formula & space group & case & theory & remark & energy of substitution [eV] \\
\hline
ordered Hf$_{0.25}$Zr$_{0.75}$C & Pm-3m, no. 221 & zirconium-site vanadium, sublattice concentration 1/12 & r²SCAN & - & 1.98 \\
ordered MoSe$_{0.25}$Te$_{1.75}$ & P3m1, no. 156 & tellurium-site arsenic (As$_{Te}$) (site 3 of 7), sublattice concentration 1/21 & rev-vdW-DF2 & - & 0.58 \\
ordered Sn$_{1.5}$Ge$_{1.5}$N$_4$ & P-6, no. 174 & nitrogen-site sulfur (S$_{N}$) (next to 3 Sn), sublattice concentration 1/16 & MACE-MPA-0 (machine-learned potential) & - & 0.07 \\
MgZnGeO$_4$ & Imma, no. 74 & zinc-site copper (Cu$_{Zn}$), sublattice concentration 1/4 & SCAN & doubtful: it includes the strain energy of another functional's geometry & 2.04 \\
MoN & P6$_3$/mmc, no. 194 & molybdenum-site manganese (Mn$_{Mo}$) (site 2 of 2), sublattice concentration 1/16 & GGA-PBE & - & 0.23 \\
ordered Ge$_{1.5}$Si$_{1.5}$N$_4$ & R3, no. 146 & germanium-site indium (In$_{Ge}$), sublattice concentration 1/6 & LDA & doubtful: it includes the strain energy of another functional's geometry & 2.48 \\
Ge$_2$Si$_3$C$_3$Sn$_2$ & P3m1, no. 156 & carbon-site phosphorus (P$_{C}$) (site 1 of 3), sublattice concentration 1/9 & r²SCAN & doubtful: it includes the strain energy of another functional's geometry & 0.05 \\
orthorhombic MgSiN$_2$ & Pna2$_1$, no. 33 & silicon-site antimony (Sb$_{Si}$), sublattice concentration 1/8 & MACE-MPA-0 (machine-learned potential) & - & 4.75 \\
In3GaTeSe3 & P3m1 & Al substituting for Ga, 1 in 4 & MACE-MPA-0+D3(BJ) (machine-learned potential) & - & -0.15 \\
In$_2$GaN$_3$ & P3m1, no. 156 & gallium-site aluminum (Al$_{Ga}$) (site 1 of 2), sublattice concentration 1/6 & rSCAN & doubtful: it includes the strain energy of another functional's geometry & -1.81 \\
ordered TaW$_{0.5}$Mo$_{0.5}$N$_2$ & P-6m2, no. 187 & tungsten-site niobium (Nb$_{W}$), sublattice concentration 1/4 & SevenNet-l3i5 (machine-learned potential) & - & -2.08 \\
cuprite Cu$_2$O & - & oxygen-site fluorine (F$_{O}$), sublattice concentration 1/8 & AM05 & - & 1.28 \\
Ga3PAsSb & P3m1 & Sn substituting for Sb, 1 in 4 & PBE+D3(BJ) & doubtful: it includes the strain energy of another functional's geometry & 0.48 \\
ordered PtS$_{0.75}$Se$_{1.25}$ & P3m1, no. 156 & platinum-site antimony (Sb$_{Pt}$) (site 4 of 4), sublattice concentration 1/12 & PET-OMat-S (machine-learned potential) & doubtful: it includes the strain energy of another functional's geometry & 0.93 \\
WMo3N4 & P-3m1 & Nb substituting for W, 1 in 4 & RPBE & doubtful: it includes the strain energy of another functional's geometry & -1.95 \\
GeSi$_3$C$_3$Sn & P3m1, no. 156 & germanium-site antimony (Sb$_{Ge}$), sublattice concentration 1/4 & GGA-PBE & doubtful & 1.16 \\
B20 CoGe & - & germanium-site tin (Sn$_{Ge}$), sublattice concentration 1/16 & GGA-PBE & doubtful: it includes the strain energy of another functional's geometry & 0.82 \\
rock-salt PbTe & Fm-3m & P substituting for Te, 1 in 16 & SevenNet-l3i5 (machine-learned potential) & - & 1.08 \\
YSc$_2$In$_2$N$_5$ & Imm2, no. 44 & nitrogen-site oxygen (O$_{N}$) (site 1 of 5), sublattice concentration 1/15 & r²SCAN & - & -2.33 \\
ordered W$_{0.5}$Mo$_{0.5}$SeS & P3m1, no. 156 & selenium-site bismuth (Bi$_{Se}$) (next to 3 W), sublattice concentration 1/8 & GGA-PBEsol & doubtful: it includes the strain energy of another functional's geometry & 2.43 \\
AlTaO4 & Cmmm & W substituting for Ta, 1 in 4 & vdW-DF-cx & doubtful: it includes the strain energy of another functional's geometry & 2.93 \\
Ge$_2$SbAuTe$_5$ & P3m1, no. 156 & germanium-site aluminum (Al$_{Ge}$) (site 1 of 2), sublattice concentration 1/8 & rVV10 & - & -0.44 \\
Si$_4$C$_3$Ge & P-43m, no. 215 & silicon-site phosphorus (P$_{Si}$), sublattice concentration 1/32 & GGA-PBEsol & doubtful: it includes the strain energy of another functional's geometry & 0.30 \\
cubic SrCl$_2$ & - & strontium-site mercury (Hg$_{Sr}$), sublattice concentration 1/16 & GGA-PBE & doubtful: it includes the strain energy of another functional's geometry & 6.32 \\
TaMoS$_2$Se$_2$ & P3m1, no. 156 & sulfur-site phosphorus (P$_{S}$) (next to 3 Ta), sublattice concentration 1/8 & PBE+D3(BJ) & - & 1.99 \\
ordered Sn$_{0.5}$Si$_{0.5}$O$_2$ & P-42$_1$m, no. 113 & tin-site titanium (Ti$_{Sn}$), sublattice concentration 1/4 & MACE-MPA-0 (machine-learned potential) & - & -4.18 \\
ordered Ga$_{0.25}$Al$_{0.75}$N & P3m1, no. 156 & gallium-site germanium (Ge$_{Ga}$), sublattice concentration 1/4 & r²SCAN & - & 3.19 \\
β-PdCu & - & copper-site nickel (Ni$_{Cu}$), sublattice concentration 1/16 & PET-OMat-S (machine-learned potential) & - & 0.42 \\
ordered Sn$_{0.75}$Ge$_{0.25}$O$_2$ & Immm, no. 71 & tin-site antimony (Sb$_{Sn}$) (site 2 of 2), sublattice concentration 1/6 & SevenNet-l3i5+D3(BJ) (machine-learned potential) & - & 1.30 \\
Ge$_2$Si & P2$_1$/m, no. 11 & silicon-site phosphorus (P$_{Si}$), sublattice concentration 1/8 & GGA-PBE & doubtful & 0.17 \\
ordered HfS$_{1.75}$Se$_{0.25}$ & P3m1, no. 156 & sulfur-site phosphorus (P$_{S}$) (site 2 of 3), sublattice concentration 1/21 & PET-OMat-S+D3(BJ) (machine-learned potential) & - & 2.52 \\
ferroelectric NaNO$_2$ & - & oxygen-site fluorine (F$_{O}$), sublattice concentration 1/16 & SevenNet-0 (machine-learned potential) & - & -0.37 \\